{"compound": "interface between FeB₄ and Ge(001)", "method": "r²SCAN with HSE06 band edges", "remark": "this method failed its lab check", "n-type SBH [eV]": 0.58, "p-type SBH [eV]": 0.07}
{"compound": "Pt(111) (Fm3̄m)/ZrO₂(110) (Pca2₁)", "method": "r²SCAN+rVV10", "shortest distance across the interface [Å]": 2.05, "interface dipole barrier [eV]": 1.65}
{"compound": "Cr(110) deposited on ζ-Fe2N-type Mo₂C(110)", "method": "r²SCAN+rVV10", "separation work [J m⁻²]": 3.75, "work of adhesion (lesser of the work of separation and twice the metal surface energy) [J m⁻²]": 3.75, "interface spacing [Å]": 1.83}
{"compound": "interface between Pd₅In₃ and InAlAs₂(001)", "method": "r²SCAN with HSE06 band edges", "remark": "this method failed its lab check", "n-type SBH [eV]": 0.69, "p-type SBH [eV]": 0.67}
{"compound": "Pd(001) deposited on bismite-type Bi₂O₃(1̄01)", "method": "r²SCAN+rVV10", "interface spacing [Å]": 2.15}
{"compound": "Ga₂AsP/a-Mg₀.₆Zr₀.₄O₁.₄ interface", "method": "r²SCAN with hybrid band edges", "remark": "a learned potential made the glass; this method failed its lab check", "conduction-edge offset (Mg₀.₆Zr₀.₄O₁.₄ minus Ga₂AsP) [eV]": 1.433, "valence-edge offset (barrier for holes from Ga₂AsP into Mg₀.₆Zr₀.₄O₁.₄) [eV]": 2.771}
{"compound": "single-layer WSe₂ supported on Td-MoTe₂", "method": "r²SCAN+rVV10 with HSE06 band edges", "remark": "this method failed a lab check: a barrier's change between two contacts, against spectra", "n-type SBH [eV]": 1.192, "p-type SBH [eV]": 0.557}
{"compound": "Ti₃Zr–a-Al₂O₃ interface", "method": "r2SCAN meta-GGA", "remark": "a learned potential made the glass; this method failed a lab check: effective work function on HfO₂", "metal gate effective work function [eV]": 3.601}